{"compound": "gas-phase dissociative ionization e⁻ + BEtCl2 → BCl2 + C2H5⁺ + 2 e⁻", "method": "ωB97M-V//ωB97X-D3(BJ)", "remark": "not checked against measurements", "0 K thermochemical limit for the reaction [eV]": 12.46}
{"compound": "the gas-phase dissociative ionization e⁻ + ZnEt(OSiH3) → Zn(OSiH3)⁺ + C2H5 + 2 e⁻", "method": "r2SCAN-D4//ωB97X-D3(BJ)", "remark": "not checked against measurements", "0 K thermochemical limit for the reaction [eV]": 11.67}